Simulation summary

At the PBEsol with a finer k-mesh on r2SCAN+rVV10 geometries level, a polar o-phase (Pca21) Hf0.5Zr0.5O2 (111) layer between two grounded Ir (111) contacts (6 cation planes thick, ordered alloy, fcc Ir strained to fit the film, abrupt single-domain model, polarization counted from cubic fluorite, polarized from bottom to top, with one O vacancy just under cation plane 6 from the bottom (by its place in the cubic fluorite), on a site that is threefold in the bulk, one per 45 Å², neutral cell) (remark: not checked against measurements; the vacancy moved to another sort of site, and these values are for that one) shows a ΔE_vac (ref. O2, 0 K, uncorrected) of 3.14 eV. At the RPBE on r2SCAN+rVV10 geometries level, a shorted capacitor of polar (Pca21) Hf0.5Zr0.5O2 (111) between Pt(111) electrodes (6 cation planes thick, ordered alloy, fcc Pt strained to fit the film, abrupt single-domain model, polarization counted from cubic fluorite, polarized from bottom to top, with one O vacancy just under cation plane 2 from the bottom (by its place in the cubic fluorite), on a site that is fourfold in the bulk, one per 45 Å², neutral cell) (remark: not checked against measurements; an electrode reconstructed; includes a local reversal of the film's polarization) shows a ΔE_vac (ref. O2, 0 K, uncorrected) of 3.27 eV.